Computed values

[r2SCAN+rVV10] Na3AcBi2S6 (C2/m): number of 6s electrons per bismuth atom in filled states = 2.0, occupied Bi 6s band center relative to the valence band maximum = -9.39 eV, number of 6p electrons per bismuth atom in filled states = 2.1, number of 6d electrons per actinium atom in filled states = 1.8, number of 5f electrons per actinium atom in filled states = 0.5, occupied Ac 5f band center relative to the valence band maximum = -3.01 eV